PBE0-D3(BJ)/SMD//B3LYP-D4 gives the reaction of H3O⁺(aq) with the V2O5 model cluster VO(OH)2-OVO(OH)2 that hydrolyzes the V–O bond (with 3 extra water molecules treated explicitly, 1 mol L⁻¹ etchant, via hydrolysis) (remark: this method missed its lab check; probably too high, as the hydronium must stay beside the bond; includes the metal's uptake of water; the metal may hold too few waters; forms with a further bridge, which can be much lower, were left out) a G_rel of the reactant complex (RC) at 25 °C, with the infinitely separated reactants set to zero of 37.6 kJ mol⁻¹, a ΔG‡ (V–O cleavage, 25 °C, vs. separated reactants) of 72.2 kJ mol⁻¹ and a Gibbs energy ΔG of the post-reactive complex relative to the reactants at infinite separation (25 °C) of 49.2 kJ mol⁻¹.

r²SCAN-D4/SMD//B3LYP-D4 gives the wet-etch reaction in which liquid water breaks the Si-Si bond of silicon modeled as a Si(OH)3-SiH3 cluster (1 further explicit water, in pure water, associative path) (remark: this method missed its lab check) a G_rel of the reactant complex (RC) at 25 °C, with the infinitely separated reactants set to zero of 6.0 kJ mol⁻¹, a Gibbs free energy of the first intermediate (adduct) relative to the separated reactants at 25 °C of 62.4 kJ mol⁻¹, a free energy of the second transition state (Si–Si bond breaking with hydrogen transfer) with respect to the isolated reactants at 25 °C of 107.4 kJ mol⁻¹, a ΔG(IM2) relative to isolated reactants (bond cleaved, new group on central atom, T = 25 °C) of 90.4 kJ mol⁻¹, a TS3 Gibbs energy vs. free reactants (2 H transfers, 25 °C) of 88.2 kJ mol⁻¹ and a Gibbs energy ΔG of the post-reactive complex relative to the reactants at infinite separation (25 °C) of -95.1 kJ mol⁻¹.

ωB97M-V/SMD//B3LYP-D4 gives aqueous Si-Ge scission with OH⁻ as the etching species (Si(GeH3)2F-GeH3 cluster for SiGe) (3 additional explicit H₂O, etchant at 1 mol L⁻¹, associative reaction path) (remark: this method missed its lab check) a G_rel of the reactant complex (RC) at 25 °C, with the infinitely separated reactants set to zero of 27.7 kJ mol⁻¹, a Gibbs free energy of the first transition state (Si-O bond formation and 2 H transfers) relative to the separated reactants at 25 °C of 32.7 kJ mol⁻¹, a Gibbs free energy of the first intermediate (adduct) relative to the separated reactants at 25 °C of -23.0 kJ mol⁻¹, a ΔG(IM2) relative to isolated reactants (bond cleaved, new group on central atom, T = 25 °C) of -22.5 kJ mol⁻¹, a ΔG(separated reactants → H-transfer TS3) at 25 °C of -11.3 kJ mol⁻¹ and a Gibbs energy ΔG of the post-reactive complex relative to the reactants at infinite separation (25 °C) of -95.7 kJ mol⁻¹.

ωB97M-V/C-PCM//B3LYP-D4 predicts that the aqueous cleavage of the Hf-O bond of Hf(OH)3-OZr(OH)3 (a cluster model of doped or mixed HfO2) by OH⁻ (3 further explicit waters, etchant at 1 mol/L, hydrolysis) (remark: this method missed its lab check; includes the metal's uptake of water; the metal may hold too few waters; forms with a further bridge, which can be much lower, were left out) has a G_rel of the reactant complex (RC) at 25 °C, with the infinitely separated reactants set to zero of -157.4 kJ mol⁻¹, a ΔG‡ (Hf–O cleavage, 25 °C, vs. separated reactants) of -93.4 kJ mol⁻¹ and a Gibbs energy ΔG of the post-reactive complex relative to the reactants at infinite separation (25 °C) of -129.8 kJ mol⁻¹.

ωB97M-V/C-PCM//B3LYP-D4 gives aqueous Si-Ge scission with HF2⁻ as the etching species (Si(GeH3)F2-GeH3 cluster for SiGe) (3 additional explicit H₂O, etchant at 1 mol L⁻¹, associative reaction path) (remark: this method missed its lab check) a G_rel of the reactant complex (RC) at 25 °C, with the infinitely separated reactants set to zero of 26.4 kJ mol⁻¹, a Gibbs free energy of the first intermediate (adduct) relative to the separated reactants at 25 °C of 0.6 kJ mol⁻¹, a G_rel of the second TS (H transfer and Si–F bond formation, 25 °C, zero at the isolated reactants) of 32.1 kJ mol⁻¹, a Gibbs energy ΔG of the 2nd intermediate (addition complex) relative to the infinitely separated reactants at 25 °C of 13.2 kJ mol⁻¹, a relative Gibbs energy of TS3 (Si-Ge scission, 25 °C, separated reactants = 0) of 41.4 kJ mol⁻¹ and a relative free energy ΔG of the bond-cleaved intermediate Int3 bearing a new group on the centre at 25 °C (separated reactants taken as zero) of 4.6 kJ mol⁻¹.

ωB97M-V/SMD//B3LYP-D4 gives the aqueous cleavage of the Ti-N bond of Ti(NH2)3-NHTi(NH2)3 (a cluster model of a nitrogen-rich nitride of Ti) by H3PO4 (plus 3 explicit H2O, etchant conc. 1 M, route beginning with attachment of the incoming group to the metal) (remark: this method missed its lab check; includes the metal's uptake of water; the metal may hold too few waters; forms with a further bridge, which can be much lower, were left out) a G_rel of the reactant complex (RC) at 25 °C, with the infinitely separated reactants set to zero of -378.1 kJ mol⁻¹, a relative Gibbs energy ΔG of the intermediate (bond uncleaved, incoming non-water group bound to the metal, 25 °C, separated reactants as zero) of -445.8 kJ mol⁻¹ and a Gibbs energy ΔG of the post-reactive complex relative to the reactants at infinite separation (25 °C) of -546.3 kJ mol⁻¹.

DLPNO-CCSD(T)/CBS//B3LYP-D4 plus ωB97M-V/SMD solvation gives aqueous Si-Ge scission with HF2⁻ as the etching species (SiH2(OH)-GeH3 cluster for SiGe) (3 additional explicit H₂O, etchant at 1 mol L⁻¹, associative reaction path) (remark: this method missed its lab check) a G_rel of the reactant complex (RC) at 25 °C, with the infinitely separated reactants set to zero of 20.1 kJ mol⁻¹, a Gibbs free energy of the first transition state (Si-F bond formation and 2 H transfers) relative to the separated reactants at 25 °C of 59.6 kJ mol⁻¹, a Gibbs free energy of the first intermediate (adduct) relative to the separated reactants at 25 °C of 33.1 kJ mol⁻¹, a Gibbs energy at 25 °C of the second transition state, where the silicon–germanium bond breaks, referenced to infinitely separated reactants of 46.8 kJ mol⁻¹, a ΔG(IM2) relative to isolated reactants (bond cleaved, new group on central atom, T = 25 °C) of 30.2 kJ mol⁻¹ and a ΔG(separated reactants → H-transfer TS3) at 25 °C of 50.1 kJ mol⁻¹.

PBE0-D3(BJ)/SMD//B3LYP-D4 predicts that the aqueous cleavage of the Si-N bond of SiF3-NHSiH3 (a cluster model of silicon nitride) by F⁻ (no further explicit waters, etchant at 1 mol/L, associative path) (remark: this method missed its lab check; with so few waters the separated reactants lie too high, so the etchant seems too reactive) has a G_rel of the reactant complex (RC) at 25 °C, with the infinitely separated reactants set to zero of -27.3 kJ mol⁻¹, a Gibbs free energy of the first transition state (Si-F bond formation) relative to the separated reactants at 25 °C of -8.5 kJ mol⁻¹, a Gibbs free energy of the intermediate (adduct) relative to the separated reactants at 25 °C of -111.0 kJ mol⁻¹ and a Gibbs energy ΔG of the post-reactive complex relative to the reactants at infinite separation (25 °C) of 107.1 kJ mol⁻¹.

LC-ωPBE-D3(BJ)/SMD//B3LYP-D4 gives the aqueous cleavage of the Si-N bond of Si(NH2)2F-NHSiH3 (a cluster model of silicon nitride) by water (helped by H2SO4) (3 further explicit waters, etchant at 1 mol/L, its parts already together, associative path) (remark: this method missed its lab check) a G_rel of the reactant complex (RC) at 25 °C, with the infinitely separated reactants set to zero of -0.6 kJ mol⁻¹, a Gibbs free energy of the first intermediate (adduct) relative to the separated reactants at 25 °C of -40.5 kJ mol⁻¹, a ΔG(separated reactants → TS2) at 25 °C with 2 H transfers in TS2 of -29.9 kJ mol⁻¹, a Gibbs energy ΔG of the 2nd intermediate (addition complex) relative to the infinitely separated reactants at 25 °C of -67.7 kJ mol⁻¹, a free-energy change at 25 °C on going from the isolated reactants to the third transition state (formation of the Si-O bond) of -59.0 kJ mol⁻¹ and a free energy of adduct intermediate IM3 with respect to the isolated reactants at 25 °C of -78.4 kJ mol⁻¹.

LC-ωPBE-D3(BJ)/SMD//B3LYP-D4 predicts that the attack of aqueous HF2⁻ on SiGe beneath its native oxide (modeled by the Si(OSiH3)(GeH3)2-GeH3 cluster) with rupture of the Si–Ge bond (3 additional explicit H₂O, etchant at 1 mol L⁻¹, associative reaction path) (remark: this method missed its lab check) has a G_rel of the reactant complex (RC) at 25 °C, with the infinitely separated reactants set to zero of 34.5 kJ mol⁻¹, a Gibbs free energy of the first transition state (Si-F bond formation and 2 H transfers) relative to the separated reactants at 25 °C of 50.4 kJ mol⁻¹, a Gibbs free energy of the first intermediate (adduct) relative to the separated reactants at 25 °C of 50.0 kJ mol⁻¹, a ΔG(IM2) relative to isolated reactants (bond cleaved, new group on central atom, T = 25 °C) of 74.1 kJ mol⁻¹, a relative Gibbs energy of TS3 at 25 °C (Si-F bond formation and H transfer, separated reactants = 0) of 85.6 kJ mol⁻¹ and a relative free energy ΔG of the bond-cleaved intermediate Int3 bearing a new group on the centre at 25 °C (separated reactants taken as zero) of 78.8 kJ mol⁻¹.

ωB97M-V/C-PCM//B3LYP-D4 predicts that the aqueous cleavage of the Ga-O bond of Ga(OH)2(H2O)-OGa(OH)2(H2O) (a cluster model of Ga2O3) by H2PO4⁻ (3 further explicit waters, etchant at 1 mol/L, a path on which the metal first binds the new group) (remark: this method missed its lab check; includes the metal's uptake of water; the metal may hold too few waters; forms with a further bridge, which can be much lower, were left out) has a G_rel of the reactant complex (RC) at 25 °C, with the infinitely separated reactants set to zero of -27.9 kJ mol⁻¹, a Gibbs free energy of the first transition state (Ga-O bond formation) relative to the separated reactants at 25 °C of -16.6 kJ mol⁻¹, a relative Gibbs energy ΔG of the intermediate (bond uncleaved, incoming non-water group bound to the metal, 25 °C, separated reactants as zero) of -51.5 kJ mol⁻¹, a Gibbs energy at 25 °C of the second transition state, where the gallium–oxygen bond breaks, referenced to infinitely separated reactants of -28.7 kJ mol⁻¹ and a Gibbs energy ΔG of the post-reactive complex relative to the reactants at infinite separation (25 °C) of -28.6 kJ mol⁻¹.

LC-ωPBE-D3(BJ)/SMD//B3LYP-D4 gives the hydrolysis of the Si-H bond of Si(GeH3)(OH)2-H (SiGe cluster model) in water (in neat water with 3 additional explicit waters, associative route) (remark: this method missed its lab check) a G_rel of the reactant complex (RC) at 25 °C, with the infinitely separated reactants set to zero of 9.4 kJ mol⁻¹, a Gibbs free energy of the intermediate (adduct) relative to the separated reactants at 25 °C of 94.4 kJ mol⁻¹, a Gibbs free energy ΔG at 25 °C of the second transition state, in which the Si–H bond breaks and hydrogen is transferred, referenced to infinitely separated reactants of 101.3 kJ mol⁻¹ and a Gibbs energy ΔG of the post-reactive complex relative to the reactants at infinite separation (25 °C) of -64.7 kJ mol⁻¹.

LC-ωPBE-D3(BJ)/SMD//B3LYP-D4 gives F⁻-mediated splitting of VO(OH)2-OVO(OH)2 (V2O5 model cluster) at its V–O bond under aqueous conditions (plus 3 explicit H2O, etchant conc. 1 M, route beginning with attachment of the incoming group to the metal) (remark: this method missed its lab check; includes the metal's uptake of water; the metal may hold too few waters; forms with a further bridge, which can be much lower, were left out) a G_rel of the reactant complex (RC) at 25 °C, with the infinitely separated reactants set to zero of 11.3 kJ mol⁻¹, a Gibbs free energy of the first transition state (V-F bond formation and H transfer) relative to the separated reactants at 25 °C of 37.2 kJ mol⁻¹, a free energy of intermediate 1 (bond not yet cleaved, new ligand other than water bound to the metal) at 25 °C with respect to the separated reactants of -6.0 kJ mol⁻¹, a G(INT2) − G(separated reactants) at 25 °C (bond intact, new non-aqua ligand on the metal) of 3.1 kJ mol⁻¹, a relative Gibbs energy of TS3 (V-O scission, 25 °C, separated reactants = 0) of 28.3 kJ mol⁻¹ and a Gibbs energy ΔG of the post-reactive complex relative to the reactants at infinite separation (25 °C) of 15.4 kJ mol⁻¹.

PBE0-D3(BJ)/SMD//B3LYP-D4 predicts that the reaction of H3O⁺(aq) with the GaAs model cluster Ga(OH)2(H2O)-AsH2 that hydrolyzes the Ga–As bond (with 2 extra water molecules treated explicitly, 1 mol L⁻¹ etchant, via hydrolysis) (remark: this method missed its lab check; includes the metal's uptake of water; the metal may hold too few waters) has a G_rel of the reactant complex (RC) at 25 °C, with the infinitely separated reactants set to zero of -29.2 kJ mol⁻¹, a Gibbs energy of the first transition state relative to the separated reactants (3 H transfers, 25 °C) of 33.1 kJ/mol, a ΔG of INT relative to isolated reactants at 25 °C (bond uncleaved, no new non-water ligand on the metal) of 3.0 kJ mol⁻¹ and a Gibbs energy ΔG of the post-reactive complex relative to the reactants at infinite separation (25 °C) of 2.3 kJ mol⁻¹.

r²SCAN-D4/SMD//B3LYP-D4 gives the Si–N bond-breaking reaction of Si(NH2)3-NHSiH3 (a cluster representing silicon nitride) with F⁻ and NH4⁺ in water (1 M pre-complexed etchant, +3 explicit H2O, associative route) (remark: this method missed its lab check) a G_rel of the reactant complex (RC) at 25 °C, with the infinitely separated reactants set to zero of 18.4 kJ mol⁻¹, a Gibbs free energy of the first transition state (Si-F bond formation) relative to the separated reactants at 25 °C of 47.7 kJ mol⁻¹, a Gibbs free energy of the first intermediate (adduct) relative to the separated reactants at 25 °C of 27.6 kJ mol⁻¹, a ΔG of TS2 vs. separated reactants (H transfer, 25 °C) of 34.6 kJ mol⁻¹, a Gibbs energy ΔG of the 2nd intermediate (addition complex) relative to the infinitely separated reactants at 25 °C of 21.3 kJ mol⁻¹ and a Gibbs energy ΔG of the post-reactive complex relative to the reactants at infinite separation (25 °C) of -47.0 kJ mol⁻¹.

ωB97M-V/SMD//B3LYP-D4 predicts that the aqueous cleavage of the Si-N bond of Si(NH2)3-NH2 (a cluster model of silicon nitride) by HF with H3PO4 (3 further explicit waters, etchant at 1 mol/L, its parts already together, associative path) (remark: this method missed its lab check) has a G_rel of the reactant complex (RC) at 25 °C, with the infinitely separated reactants set to zero of -31.8 kJ mol⁻¹, a Gibbs free energy of the first transition state (Si-F bond formation) relative to the separated reactants at 25 °C of -8.5 kJ mol⁻¹, a Gibbs free energy of the first intermediate (adduct) relative to the separated reactants at 25 °C of -94.5 kJ mol⁻¹, a Gibbs energy ΔG of the 2nd intermediate (addition complex) relative to the infinitely separated reactants at 25 °C of -81.9 kJ mol⁻¹, a relative Gibbs energy of TS3 at 25 °C (Si-O bond formation and H transfer, separated reactants = 0) of -62.2 kJ mol⁻¹ and a free energy of adduct intermediate IM3 with respect to the isolated reactants at 25 °C of -135.2 kJ mol⁻¹.

LC-ωPBE-D3(BJ)/SMD//B3LYP-D4 gives the aqueous cleavage of the B-N bond of B(OH)2-NHB(NH2)2 (a cluster model of boron nitride) by F⁻ (3 additional explicit H₂O, etchant at 1 mol L⁻¹, associative reaction path) (remark: this method missed its lab check) a G_rel of the reactant complex (RC) at 25 °C, with the infinitely separated reactants set to zero of 29.8 kJ mol⁻¹, a Gibbs free energy of the first transition state (B-F bond formation) relative to the separated reactants at 25 °C of 77.6 kJ mol⁻¹, a Gibbs free energy of the first intermediate (adduct) relative to the separated reactants at 25 °C of 54.0 kJ mol⁻¹, a ΔG of TS2 vs. separated reactants (H transfer, 25 °C) of 71.2 kJ mol⁻¹, a Gibbs energy ΔG of the 2nd intermediate (addition complex) relative to the infinitely separated reactants at 25 °C of 63.3 kJ mol⁻¹ and a ΔG(separated reactants → H-transfer TS3) at 25 °C of 70.0 kJ mol⁻¹.

PBE0-D3(BJ)/SMD//B3LYP-D4 predicts that the aqueous cleavage of the Si-C bond of Si(OH)3-CH2Cl (a cluster model of a low-k film, as made or after a plasma) by F⁻ (3 additional explicit H₂O, etchant at 1 mol L⁻¹, associative reaction path) (remark: this method missed its lab check) has a G_rel of the reactant complex (RC) at 25 °C, with the infinitely separated reactants set to zero of 4.8 kJ mol⁻¹, a Gibbs free energy of the first transition state (Si-F bond formation) relative to the separated reactants at 25 °C of 46.9 kJ mol⁻¹, a Gibbs free energy of the intermediate (adduct) relative to the separated reactants at 25 °C of 36.4 kJ mol⁻¹, a G_rel(TS2) at 25 °C (Si–C bond rupture and H transfer, separated reactants = 0) of 126.0 kJ mol⁻¹ and a Gibbs energy ΔG of the post-reactive complex relative to the reactants at infinite separation (25 °C) of -68.1 kJ mol⁻¹.

DLPNO-CCSD(T)/CBS//B3LYP-D4 plus ωB97M-V/SMD solvation predicts that the aqueous cleavage of the Si-O bond of SiF3-OSiH3 (a cluster model of SiO2) by HF with HCl (3 further explicit waters, etchant at 1 mol/L, its parts already together, associative path) (remark: this method missed its lab check) has a G_rel of the reactant complex (RC) at 25 °C, with the infinitely separated reactants set to zero of 27.4 kJ mol⁻¹, a Gibbs free energy of the first transition state (Si-F bond formation and H transfer) relative to the separated reactants at 25 °C of 42.4 kJ mol⁻¹, a Gibbs free energy of the first intermediate (adduct) relative to the separated reactants at 25 °C of 24.8 kJ mol⁻¹, a Gibbs energy ΔG of the 2nd intermediate (addition complex) relative to the infinitely separated reactants at 25 °C of 35.0 kJ mol⁻¹, a free energy of adduct intermediate IM3 with respect to the isolated reactants at 25 °C of 23.1 kJ mol⁻¹ and a free-energy change at 25 °C on going from the separated reactants to the fourth transition state (in which Si–O breaks and H is transferred) of 44.2 kJ mol⁻¹.

DLPNO-CCSD(T)/CBS//B3LYP-D4 plus ωB97M-V/SMD solvation gives HF-mediated Ge–O bond cleavage of GeH3-OH in water (3 additional explicit H₂O, etchant at 1 mol L⁻¹, associative reaction path) (remark: this method missed its lab check) a G_rel of the reactant complex (RC) at 25 °C, with the infinitely separated reactants set to zero of 19.2 kJ mol⁻¹, a Gibbs free energy of the first intermediate (adduct) relative to the separated reactants at 25 °C of 83.4 kJ mol⁻¹, a Gibbs energy ΔG of the 2nd intermediate (addition complex) relative to the infinitely separated reactants at 25 °C of 13.5 kJ mol⁻¹ and a Gibbs energy ΔG of the post-reactive complex relative to the reactants at infinite separation (25 °C) of 14.4 kJ mol⁻¹.

ωB97M-V/SMD//B3LYP-D4 gives the aqueous cleavage of the Si-O bond of Si(OH)3-OAs(OH)2 (a cluster model of arsenic-doped oxide) by F⁻ (3 further explicit waters, etchant at 1 mol/L, associative path) (remark: this method missed its lab check) a G_rel of the reactant complex (RC) at 25 °C, with the infinitely separated reactants set to zero of 12.4 kJ mol⁻¹, a Gibbs free energy of the first transition state (Si-F bond formation) relative to the separated reactants at 25 °C of 40.0 kJ mol⁻¹, a Gibbs free energy of the intermediate (adduct) relative to the separated reactants at 25 °C of 25.4 kJ mol⁻¹, a Gibbs energy at 25 °C of the second transition state, where the silicon–oxygen bond breaks, referenced to infinitely separated reactants of 42.4 kJ mol⁻¹ and a Gibbs energy ΔG of the post-reactive complex relative to the reactants at infinite separation (25 °C) of 29.1 kJ mol⁻¹.

ωB97M-V/SMD//B3LYP-D4 gives aqueous Ge–H oxidation of germanium, modeled as a Ge(GeH3)F2-H cluster, with H2O2 as the oxidant (3 additional explicit water molecules, 1 M etchant, stepwise oxidation) (remark: this method missed its lab check) a G_rel of the reactant complex (RC) at 25 °C, with the infinitely separated reactants set to zero of 24.1 kJ mol⁻¹, a Gibbs free energy of the intermediate (adduct) relative to the separated reactants at 25 °C of 50.0 kJ mol⁻¹ and a Gibbs energy ΔG of the post-reactive complex relative to the reactants at infinite separation (25 °C) of -365.0 kJ mol⁻¹.

r²SCAN-D4/SMD//B3LYP-D4 gives HCl attack on a Sc(OH)2(H2O)-OSc(OH)2(H2O) cluster representing Sc2O3 with Sc–O bond rupture in aqueous medium (3 more waters included explicitly, 1 mol dm⁻³ etchant with its components already associated, metal first takes up the new ligand) (remark: this method missed its lab check; includes the metal's uptake of water; the metal may hold too few waters; forms with a further bridge, which can be much lower, were left out) a G_rel of the reactant complex (RC) at 25 °C, with the infinitely separated reactants set to zero of -97.8 kJ mol⁻¹, a Gibbs free energy of the first transition state (Sc-Cl bond formation) relative to the separated reactants at 25 °C of -84.0 kJ mol⁻¹, a relative Gibbs energy ΔG of the intermediate (bond uncleaved, incoming non-water group bound to the metal, 25 °C, separated reactants as zero) of -110.8 kJ mol⁻¹, a Gibbs energy at 25 °C of the second transition state, where the scandium–oxygen bond breaks, referenced to infinitely separated reactants of -52.4 kJ mol⁻¹ and a Gibbs energy ΔG of the post-reactive complex relative to the reactants at infinite separation (25 °C) of -81.2 kJ mol⁻¹.

ωB97M-V/SMD//B3LYP-D4 gives the reaction of H3O⁺(aq) with the SiO2 model cluster Si(OH)2F-OSiH3 that hydrolyzes the Si–O bond (3 additional explicit H₂O, etchant at 1 mol L⁻¹, associative reaction path) (remark: this method missed its lab check; probably too high, as the hydronium must stay beside the bond) a G_rel of the reactant complex (RC) at 25 °C, with the infinitely separated reactants set to zero of 31.7 kJ mol⁻¹, a Gibbs free energy of the first intermediate (adduct) relative to the separated reactants at 25 °C of 59.5 kJ mol⁻¹, a ΔG(separated reactants → TS2) at 25 °C with 2 H transfers in TS2 of 85.7 kJ mol⁻¹, a Gibbs energy ΔG of the 2nd intermediate (addition complex) relative to the infinitely separated reactants at 25 °C of 76.8 kJ mol⁻¹, a relative Gibbs energy of TS3 (Si-O scission, 25 °C, separated reactants = 0) of 79.1 kJ mol⁻¹ and a Gibbs energy ΔG of the post-reactive complex relative to the reactants at infinite separation (25 °C) of 56.5 kJ mol⁻¹.

LC-ωPBE-D3(BJ)/SMD//B3LYP-D4 gives Si–Si bond cleavage by aqueous F⁻ at the (100)-like SiH(OH)-Si edge site of the H-terminated Si10 cage cluster (3 additional explicit H₂O, etchant at 1 mol L⁻¹, associative reaction path) (remark: this method missed its lab check) a G_rel of the reactant complex (RC) at 25 °C, with the infinitely separated reactants set to zero of 21.7 kJ mol⁻¹, a Gibbs free energy of the first transition state (Si-F bond formation) relative to the separated reactants at 25 °C of 56.9 kJ mol⁻¹, a Gibbs free energy of the first intermediate (adduct) relative to the separated reactants at 25 °C of 41.0 kJ mol⁻¹, a ΔG(IM2) relative to isolated reactants (bond cleaved, new group on central atom, T = 25 °C) of 61.3 kJ mol⁻¹, a ΔG(separated reactants → H-transfer TS3) at 25 °C of 66.6 kJ mol⁻¹ and a Gibbs energy ΔG of the post-reactive complex relative to the reactants at infinite separation (25 °C) of -19.4 kJ mol⁻¹.

ωB97M-V/SMD//B3LYP-D4 predicts that aqueous-phase Ge–Cl hydrolysis of Ge(OH)3-Cl by H2O (in neat water with 3 additional explicit waters, associative route) (remark: this method missed its lab check) has a G_rel of the reactant complex (RC) at 25 °C, with the infinitely separated reactants set to zero of 11.5 kJ mol⁻¹, a Gibbs free energy of the first transition state (Ge-O bond formation) relative to the separated reactants at 25 °C of 22.2 kJ mol⁻¹, a Gibbs free energy of the first intermediate (adduct) relative to the separated reactants at 25 °C of 6.5 kJ mol⁻¹, a Gibbs energy ΔG of the 2nd intermediate (addition complex) relative to the infinitely separated reactants at 25 °C of 23.5 kJ mol⁻¹, a relative Gibbs energy of TS3 (Ge-Cl scission, 25 °C, separated reactants = 0) of 28.2 kJ mol⁻¹ and a Gibbs energy ΔG of the post-reactive complex relative to the reactants at infinite separation (25 °C) of 12.7 kJ mol⁻¹.

ωB97M-V/C-PCM//B3LYP-D4 predicts that HF attack on a SiF3-GeH3 cluster representing SiGe with Si–Ge bond rupture in aqueous medium (3 additional explicit H₂O, etchant at 1 mol L⁻¹, associative reaction path) (remark: this method missed its lab check) has a G_rel of the reactant complex (RC) at 25 °C, with the infinitely separated reactants set to zero of 31.9 kJ mol⁻¹, a Gibbs free energy of the first transition state (Si-F bond formation and 2 H transfers) relative to the separated reactants at 25 °C of 46.5 kJ mol⁻¹, a Gibbs free energy of the first intermediate (adduct) relative to the separated reactants at 25 °C of 20.9 kJ mol⁻¹, a Gibbs energy at 25 °C of the second transition state, where the silicon–germanium bond breaks, referenced to infinitely separated reactants of 95.6 kJ mol⁻¹, a ΔG(IM2) relative to isolated reactants (bond cleaved, new group on central atom, T = 25 °C) of 74.1 kJ mol⁻¹ and a Gibbs energy ΔG at 25 °C of the third TS referenced to the separated reactants (Si–O bond formation accompanied by 2 hydrogen transfers) of 84.4 kJ mol⁻¹.

LC-ωPBE-D3(BJ)/SMD//B3LYP-D4 gives the hydrolytic cleavage of Si(OSiH3)2(CH3)-OSiH3 (model cluster for low-k SiOCH) at its Si–O bond with the aid of HF in aqueous medium (1 M etchant, +3 explicit H2O, direct reaction, no adduct formed) (remark: this method missed its lab check) a G_rel of the reactant complex (RC) at 25 °C, with the infinitely separated reactants set to zero of 33.6 kJ mol⁻¹, a ΔG‡ relative to separated reactants (Si-O forming, Si-O breaking, 5 H transfers, 25 °C) of 100.6 kJ mol⁻¹ and a Gibbs energy ΔG of the post-reactive complex relative to the reactants at infinite separation (25 °C) of 38.5 kJ mol⁻¹.

LC-ωPBE-D3(BJ)/SMD//B3LYP-D4 predicts that the oxidation of the Ge–Ge bond in the Ge model cluster GeH2(GeH3)-GeH3 by aqueous H2SO5 (one-step oxidation by 1 molar preassociated etchant with 3 added explicit waters) (remark: this method missed its lab check) has a G_rel of the reactant complex (RC) at 25 °C, with the infinitely separated reactants set to zero of 25.2 kJ mol⁻¹, a Gibbs energy of the transition state relative to the separated reactants (2 Ge-O bonds form, Ge-Ge breaks and O-O breaks, 25 °C) of 168.1 kJ/mol and a Gibbs energy ΔG of the post-reactive complex relative to the reactants at infinite separation (25 °C) of -358.4 kJ mol⁻¹.

DLPNO-CCSD(T)/CBS//B3LYP-D4 plus ωB97M-V/SMD solvation gives the aqueous cleavage of the Si-O bond of Si(CH3)3-OSi(OH)3 (a cluster model of a silylated oxide or low-k film) by acid hydrolysis with H3O⁺ (1 M etchant, +3 explicit H2O, direct reaction, no adduct formed) (remark: this method missed its lab check; probably too high, as the hydronium must stay beside the bond) a G_rel of the reactant complex (RC) at 25 °C, with the infinitely separated reactants set to zero of 30.2 kJ mol⁻¹, a Gibbs energy of the transition state relative to the separated reactants (Si-O forms, Si-O breaks and H transfer, 25 °C) of 100.8 kJ/mol and a Gibbs energy ΔG of the post-reactive complex relative to the reactants at infinite separation (25 °C) of 49.8 kJ mol⁻¹.

r²SCAN-D4/SMD//B3LYP-D4 predicts that the aqueous cleavage of the Ga-N bond of GaCl2(H2O)-NH2 (a cluster model of GaN) by HBr (3 further explicit waters, etchant at 1 mol/L, its parts already together, a path on which the metal first binds the new group) (remark: this method missed its lab check; includes the metal's uptake of water; the metal may hold too few waters) has a G_rel of the reactant complex (RC) at 25 °C, with the infinitely separated reactants set to zero of -4.3 kJ mol⁻¹, a Gibbs free energy of the first transition state (Ga-Br bond formation) relative to the separated reactants at 25 °C of 24.8 kJ mol⁻¹, a relative Gibbs energy ΔG of the intermediate (bond uncleaved, incoming non-water group bound to the metal, 25 °C, separated reactants as zero) of -1.6 kJ mol⁻¹, a relative Gibbs energy of TS2 (Ga-N cleavage and H transfer, 25 °C, separated reactants = 0) of 43.7 kJ mol⁻¹ and a Gibbs energy ΔG of the post-reactive complex relative to the reactants at infinite separation (25 °C) of -22.0 kJ mol⁻¹.

LC-ωPBE-D3(BJ)/SMD//B3LYP-D4 predicts that H2SO4 attack on a Si(OH)2F-OSiH3 cluster representing SiO2 with Si–O bond rupture in aqueous medium (1 M pre-complexed etchant, +3 explicit H2O, associative route) (remark: this method missed its lab check) has a G_rel of the reactant complex (RC) at 25 °C, with the infinitely separated reactants set to zero of 24.3 kJ mol⁻¹, a Gibbs free energy of the first transition state (Si-O bond formation) relative to the separated reactants at 25 °C of 46.8 kJ mol⁻¹, a Gibbs free energy of the first intermediate (adduct) relative to the separated reactants at 25 °C of 41.7 kJ mol⁻¹, a ΔG of TS2 vs. separated reactants (H transfer, 25 °C) of 66.2 kJ mol⁻¹, a Gibbs energy ΔG of the 2nd intermediate (addition complex) relative to the infinitely separated reactants at 25 °C of 67.9 kJ mol⁻¹ and a relative Gibbs energy of TS3 (Si-O scission, 25 °C, separated reactants = 0) of 71.7 kJ mol⁻¹.